Computed values

HSE06 ΔSCF on r2SCAN+rVV10 geometries predicts that a C atom (in C5HF6O2; bonded to O and 2 C; one of 2 alike) of reacted hexafluoroacetylacetone (enol) (split into C5HF6O2 (on Zr) and H (on O)) on clean monoclinic ZrO2(-111) surface (surface coverage 0.75 nm⁻²) (remark: not checked against measurements; other products may be lower; less sure, as electrons probably drifted into a level that the hole pulls down) has a core-level C 1s binding-energy shift (relative to C bonded to O and 2 C in gaseous Hhfac, a mean over 2 such atoms) of -1.34 eV.

harmonic transition-state theory on RPBE//rev-vdW-DF2 predicts that CH3CCH* → CH2CCH* + H* on the Al-terminated NiAl(100) surface has a log₁₀ of the forward rate constant kf (s⁻¹) at 200 °C of 0.6, a log₁₀ of the forward rate constant kf (s⁻¹) at 300 °C of 2.7, a log₁₀ of the forward rate constant kf (s⁻¹) at 400 °C of 4.2, a log10 kb (s⁻¹ per site, unit coverages) at 300 °C of 1.0 and a log10 of the reactive sticking coefficient at 300 °C of 0.0.

DD-PBE0 on HSE06 geometries predicts that a Ta dopant on an Al site (Ta(Al)) in wurtzite AlN (charge +1, spin 1/2, about Cs symmetry, nucleus: Al with 4 N at 1.87 to 1.91 Å, 3.03 Å from the atom with the most spin) (remark: the sign means little, as η is near 1) has an aluminum-27 nuclear quadrupole coupling eQV_zz/h of 4.67 MHz.

r2SCAN predicts that a Zn atom (bonded to 3 O; to 4 O without the defect; 1.59 Å from the defect) (the lower in shift of 2 such) at an O vacancy (charge 0; the missing O was bonded to 1 In and 2 Zn; nearest metals Zn at 1.6 Å, Zn at 1.6 Å, In at 1.8 Å, In at 3.1 Å and In at 3.6 Å) in amorphous In-Zn oxide (In:Zn = 5:1) (remark: not checked against measurements; a learned potential made the glass; with the core hole its sign may differ) has an initial-state Zn 1s core-level shift (CLS) from the mean Zn binding energy in the defect-free film of 0.73 eV and an initial-state Zn 1s core-level binding energy shift relative to the same atom in the defect-free structure of 1.17 eV.

r2SCAN gives the Ta_Mo-C_i pair in cubic Mo (space group Im-3m) (cell with 108 lattice sites, defect–defect distance 3.53 Å, 2 bridging host atoms, C 6-fold coordinated to Mo) a relaxation volume change ΔV_rel on pairing of 0.0 Å3, a maximum displacement d_max of the host atoms of 0.37 angstrom, a q_Bader(Ta) of 0.61 e, a d_min(Ta-Mo) of 2.75 angstrom, an offset Δr(Ta) from the lattice site of 0.02 angstrom and a q_Bader(C) of -1.49 e.

HSE06 on r2SCAN+rVV10 geometries gives 2H-stacked WSe2 (P63/mmc) in which ruthenium substitutes for 4.17% of the tungsten atoms (impurity density 6.7×10²⁰ cm⁻³) (bulk layered crystal, periodic neutral dopants, undoped r2SCAN+rVV10 lattice, site symmetry mm2, no SOC) (remark: not checked against measurements; another form is close in energy, and other methods may prefer it; one dopant per cell can't show mixed charge states) a number of mobile carriers per dopant in the bands of the host of 0.00.

r2SCAN gives an O atom (bonded to 1 In, 1 Ga and 1 Zn; 2.82 Å from the defect) at an O vacancy with one H 3.4 Å away (charge -1; as H on metal; the missing O was bonded to 2 In, 1 Ga and 1 Zn; the metals nearest to the vacant site are In at 1.9 Å, In at 1.9 Å, In at 2.5 Å, Zn at 2.5 Å and Ga at 3.3 Å) in amorphous oxide with a metal composition of In:Ga:Zn = 3:1:1 (remark: not checked against measurements; a learned potential made the glass; metals trap two of the electrons, and in HSE06 such forms are almost never as stable as charge +1; without the cell's charged background, about 0.2 eV higher per unit of positive charge; with the core hole its sign may differ) an initial-state O 1s core-level shift (CLS) from the mean O binding energy in the defect-free film of -0.22 eV and an initial-state O 1s core-level binding energy shift relative to the same atom in the defect-free structure of -0.05 eV.

transition-state theory on RPBE with PBEsol's prefactor predicts that a single platinum atom on the (110) face of iridium (remark: the same calculation in r2SCAN+rVV10 missed its lab check on barriers) has a surface-diffusion hop rate per path, lowest-barrier direction, 25 °C of 0.18 s⁻¹, a surface-diffusion hop rate per path, lowest-barrier direction, 100 °C of 73 s⁻¹, a surface-diffusion hop rate per path, lowest-barrier direction, 250 °C of 66000 s⁻¹ and a surface-diffusion hop rate per path, lowest-barrier direction, 400 °C of 2.9e+06 s⁻¹.